Simulation summary

Ga(NH$_2$)F$_2$ (space group C2/m); HSE06+D3; computed smallest direct gap: 6.71 eV; D$_{calc}$: 3.26 g/cm3; formation energy ΔE$_{cp}$ relative to the most competing phases: 38 meV atom⁻¹
CaScTaN3 (space group P3m1); r²SCAN+rVV10, for the best-conducting or the mean polarisation; interband onset energy (interband ε₂ = 1, best-conducting or average polarisation): 1.22 eV; lowest plasmon energy for the electric field along the most conductive direction or averaged over directions: 1.37 eV